Crystal & Symmetry & Theory & Remark & Mixing enthalpy with respect to Pm-3 Zr6AuSn and Pm-3 Hf6AuSn [meV/atom] \\
\hline
Hf5ZrAuSn & Pmm2 & DFT-LDA & doubtful: it includes the strain energy of another functional's geometry & 1.705 \\